Simulation summary

hydrogenated amorphous silicon carbide (a-SiC:H, 42 at.% H, Si₄₀C₄₄H₆₀ cell), reaction Si-CH3 + HCl → Si-Cl + CH4 of one molecule with one Si-CH3 bond, at one 1.89 Å bond picked as typical, with the attacked Si bonded to 3 C and 1 Si, and the leaving C to 3 H and 1 Si at angles of 107°, 107° and 119° to the bond, before the molecule comes by r²SCAN+rVV10 (remark: the glass is a bond-switching model) → net Bader charge of the silicon atom under attack 2.02 e, net atomic charge of the leaving C from Bader analysis -0.74 e
SiO₂ (amorphous, densified), reaction Si-O + H2O → Si-OH + H-O of one molecule with one Si-O bond, at one 1.64 Å bond picked for a low product, with the attacked Si bonded to 4 O, and the leaving O to 2 Si at an angle of 123° to the bond, with the molecule beside it, before it reacts by r²SCAN+rVV10 (remark: the glass is a bond-switching model) → net Bader charge of the silicon atom under attack 3.28 e, net atomic charge of the leaving O from Bader analysis -1.63 e, q_Bader(O of the molecule) -1.38 e, Bader charge on the transferred H atom 0.69 e